Mo(C2H4)Br3* fragmentation step giving MoBr3* + C2H4* on an Mo(110) slab by rev-vdW-DF2 (remark: a lower path, on which other bonds change too, may exist; a reactant or product has no intact minimum; further bonds break past the saddle) → breaking Mo-C bond distance at the TS 2.75 Å, abs(ν_imag) at the TS, rigid slab 71 1/cm, Bader charge on the adsorbate in the transition state (net) -1.85 e, zero-point energy correction to the forward activation energy -0.01 eV